DFT results

* wurtzite ZnO (P63mc), Mg on Zn's site, neutral: r2SCAN meta-GGA d_Mg–O (4 nearest O) 1.96 angstrom, Mg–O bond-stretching force constant (4 nearest O neighbours) 6.7 eV/Å²